With DFT (r2SCAN), we obtain for the (102) surface plane of Pt2Cu (No. 62) (remark: on (102), nearest to Pt) a r2SCAN H2S* dissociation barrier of 0.13 eV and a DFT-r2SCAN transition-state energy for bond cleavage in H2S of -0.784 eV. With DFT (r2SCAN), we obtain for the (100) surface plane of Pd3Sb (No. 51) (remark: on the second side of (100), next to Pd) a r2SCAN H2S* dissociation barrier of 0.27 eV, a DFT-r2SCAN transition-state energy for bond cleavage in H2S of -0.393 eV and a r2SCAN final-state (FS) energy of H2S split into neighbouring adsorbates of -0.97 eV. Calculations on the (112) surface plane of CaPdIn5 (No. 123) with DFT (r2SCAN) (remark: on (112), nearest to Ca and In) yield a r2SCAN H2S* dissociation barrier of 0.53 eV, a r2SCAN activation energy for H2S dissociation from the gas phase of 0.04 eV and a DFT-r2SCAN transition-state energy for bond cleavage in H2S of 0.036 eV. Calculations on the (001) surface plane of Pd5InAs (No. 123) with DFT (r2SCAN) (remark: on (001), nearest to Pd) yield a r2SCAN H2S* dissociation barrier of 0.14 eV, a DFT-r2SCAN transition-state energy for bond cleavage in H2S of -0.37 eV and a r2SCAN final-state (FS) energy of H2S split into neighbouring adsorbates of -0.77 eV. Calculations on the (201) surface of Pd2Au5Zn (Pbam) with DFT (r2SCAN) (remark: on (201), S next to Pd and Zn, H to Pd) yield a r2SCAN H2S* dissociation barrier of 0.58 eV and a DFT-r2SCAN transition-state energy for bond cleavage in H2S of -0.182 eV. Calculations on the (100) surface plane of CaPdHg5 (No. 123) with DFT (r2SCAN) (remark: on (100), S next to Ca, H to Pd) yield a r2SCAN H2S* dissociation barrier of 0.19 eV, a r2SCAN final-state (FS) energy of H2S split into neighbouring adsorbates of -0.70 eV and a DFT-r2SCAN transition-state energy for bond cleavage in H2S of -0.296 eV. With DFT (r2SCAN), we obtain for the (11-20) surface plane of PdPtBi2 (No. 164) (remark: on (11−20), S next to Pd, H to Pd and Pt) a r2SCAN H2S* dissociation barrier of 0.29 eV and a DFT-r2SCAN transition-state energy for bond cleavage in H2S of -0.041 eV. Calculations on the (100) surface of CePdBi (F-43m) with DFT (r2SCAN) (remark: on (100), S next to Ce and Pd, H to Pd) yield a r2SCAN H2S* dissociation barrier of 0.12 eV and a DFT-r2SCAN transition-state energy for bond cleavage in H2S of -0.474 eV.